First-principles data

Calculations on V_O–S complex near the a-Al2O3/a-InGaZnO4 interface (5.1 Å into the amorphous Al2O3 from interface 1) with HSE06 (remark: one site in one model; the passivant doesn't stay bonded at the defect; the defect moves or rebonds away from this site; includes a wider rearrangement of the stack; an unsure charge correction; this method missed its lab check) yield a transition level above valence band of amorphous InGaZnO4 (+6/+4) of 1.24 eV. With PBE0-D3(BJ)/SMD//B3LYP-D4, we obtain for the aqueous cleavage of the Si-N bond of Si(OSi(OH)3)(OH)2-NHSiH3 (a cluster model of nitride with silica on it) by water (helped by NH3) (3 further explicit waters, etchant at 1 mol/L, associative path) (remark: this method missed its lab check) a Gibbs energy of the reactant complex relative to the separated reactants (25 °C) of 1.5 kJ/mol, a Gibbs energy of the first transition state relative to the separated reactants (Si-O forms and H transfer, 25 °C) of 48.2 kJ/mol, a Gibbs energy of the first intermediate relative to the separated reactants (adduct, 25 °C) of 32.3 kJ/mol, a Gibbs energy of the second transition state relative to the separated reactants (H transfer, 25 °C) of 49.0 kJ/mol, a Gibbs energy of the second intermediate relative to the separated reactants (adduct, 25 °C) of 18.2 kJ/mol and a Gibbs energy of the product complex relative to the separated reactants (25 °C) of -25.4 kJ/mol. With HISS, we obtain for a Ge–Hf defect pair (Ge_Si–Hf_Si) in β-Si3N4 (#176) (net spin 1 μB at charge -1 and 0 μB at charge -2, in a metastable form at charge -2) (remark: one charge is never the lowest (negative U); this method missed its lab check) a transition level above valence band (-1/-2) of 5.72 eV and a transition level below conduction band (-1/-2) of 0.90 eV. With LAK on r2SCAN geometries, we obtain for a Ga atom (bonded to 5 O; 3.68 Å from the defect) at an O vacancy (charge 0; the missing O was bonded to 1 In and 2 Ga; nearest metals Ga at 1.5 Å, In at 1.5 Å, Ga at 2.5 Å, Ga at 3.3 Å and In at 3.4 Å) in non-crystalline In-Ga oxide of metal composition In:Ga = 1:2 (remark: such values missed their lab check; a learned potential made the glass) a quadrupole coupling C_Q of ⁷¹Ga of 10.9 MHz. Calculations on single Y atom on freestanding 1T-PtS2 monolayer with two S vacancies at nearest sites on opposite faces with HSE06+rVV10 on r2SCAN+rVV10 geometries (remark: the same calculation in r2SCAN+rVV10 missed its lab check; the empty opening is metastable; a lower state that displaces an atom of the sheet isn't counted) yield a binding energy (at its deepest site, against the free atom, positive if bound) of 7.54 eV and an energy relative to an adatom on the pristine sheet (at its deepest site) of -2.55 eV. Calculations on a Ti atom (bonded to 4 O, and to Ir of the surface) of intact adsorbed Ti(OMe)4 on clean Ir(111) (coverage 0.98 per nm²) with RPBE ΔSCF on r2SCAN+rVV10 geometries (remark: its lab check passed, but had no case like this; its calibration, in a metal, may not carry over; less sure for a transition metal in a compound) yield a core-level Ti 2p3/2 binding energy (from the Fermi level, calibrated to one measured line) of 455.40 eV. Calculations on a Zn atom (bonded to 5 O; 3.32 Å from the defect) at an O vacancy holding two H (charge 0; as two H on metals; the missing O was bonded to 1 In, 2 Ga and 1 Zn; nearest metals Ga at 2.0 Å, Ga at 2.2 Å, In at 2.3 Å, Zn at 2.8 Å and Ga at 3.4 Å) in non-crystalline In–Ga–Zn oxide with [In]:[Ga]:[Zn] = 2:3:1 with LAK on r2SCAN geometries (remark: such values missed their lab check; a learned potential made the glass) yield a quadrupole coupling C_Q of ⁶⁷Zn of 21.0 MHz. Calculations on the third transition state in the aqueous cleavage of the Si-O bond of SiF3-OSn(OH)3 (a cluster model of a silicate of Sn) by HF (3 further explicit waters, etchant at 1 mol/L, associative path; at this point: Si-O forms) with B3LYP-D4/C-PCM yield a Si-O distance (bond to the leaving group) of 1.725 Å, a magnitude of the imaginary frequency of 68 cm-1, a Si-O distance (forming bond) of 3.006 Å and an angle between the forming bond and the bond to the leaving group of 72 degrees.